Compound	System	Method	Remark	Result
NH₂/NH-terminated β-Si₃N₄(101̄0) (4.5 NH₂ nm⁻², 4.5 NH nm⁻²)	band of the rock of NH2 bonded to Si (6 modes per cell), 1.3 nm² supercell	GGA-PBEsol	not checked against measurements; rough, from few k-points	infrared intensity per cell, sum of the two in-plane polarizations 990 km/mol
otherwise H-covered Si(110)	band of the antisymmetric deformation of SiH3 bonded to Ge (2 modes per cell) at the reacting site before the step SiH3* → SiH* + H2(g) (at two bonded surface atoms (Ge-SiH3 and Ge-H)), 1.3 nm² cell	GGA-PBEsol	not checked against measurements	IR intensity per cell with the field normal to the surface 2.3 km/mol
SiO₂(101) (α-cristobalite, 4.9 single silanols/nm²)	band of the Si-O stretch of OH bonded to Si (mixed with the motion of the slab's own bonds; 2 modes per cell) at the reacting site before the step Hf-O-H* + SiCl4 → Hf-O-SiCl3* + HCl (earlier: HfCl4 binds at O-H and loses Cl as HCl, then H2O replaces the grafted group's Cl with OH, releasing HCl (three times)), 1.6 nm² supercell	rev-vdW-DF2	not checked against measurements	IR intensity per cell with the field normal to the surface 100 km/mol
hydroxylated m-HfO₂(1̄11) surface (OH coverage: 2.3 nm⁻² terminal, 2.3 nm⁻² bridging)	band of the bend of OH bonded to two Hf (the higher in wavenumber of 2 such; one mode per cell) at the reacting site before the step Mo(CO)6 → Mo(CO)5* + CO, 1.3 nm² supercell	rev-vdW-DF2	not checked against measurements	IR intensity per cell with the field normal to the surface 0.2 km/mol
pristine Ru(0001)	band of the twist of NH2 bonded to two Ru (one mode per cell) at the reacting site after the step NH3 → NH2* + H* (NH3 dissociates at a bond to H), 1.0 nm² supercell	r2SCAN+rVV10	not checked against measurements; the product may have lower forms	IR intensity per cell with the field normal to the surface 0.0 km/mol
Si₀.₅Ge₀.₅(100)-(2×1) at 1 ML H coverage (one H on each dimer atom)	band of the symmetric Hf-N stretch of N bonded to two C and Hf (mixed with the rock of CH3 bonded to N; one mode per cell) at the reacting site after the step Si-H* + Hf(NMe2)4 → Si-Hf(NMe2)3* + HNMe2, 1.2 nm² supercell	rev-vdW-DF2	not checked against measurements; one random arrangement of the alloy; the product may have lower forms	IR intensity per cell with the field normal to the surface 2.4 km/mol
H/Ge(100)-(2×1) at 1 ML coverage (one H on each dimerized Ge)	band of the antisymmetric Hf-N stretch of N bonded to two C and Hf (mixed with the rock of CH3 bonded to N; one mode per cell) at the reacting site after the step Ge-H* + Hf(NEtMe)4 → Ge-Hf(NEtMe)3* + HNEtMe, 1.3 nm² supercell	GGA-PBEsol	not checked against measurements; the product may have lower forms; rough, from few k-points	infrared intensity per cell, sum of the two in-plane polarizations 35 km/mol
hydroxyl-covered (0001) face of alpha-Al₂O₃ with 15.3 bridged OH groups/nm²	band of the Al-O stretch of OH bonded to two Al (mixed with the motion of the slab's own bonds; 3 modes per cell) at the reacting site after the step O-H* + HfI4 → O-HfI3* + HI, 1.4 nm² supercell	GGA-PBEsol	not checked against measurements; the product may have lower forms; less sure, as it couples to atoms that were held; rough, from few k-points	infrared intensity per cell, sum of the two in-plane polarizations 410 km/mol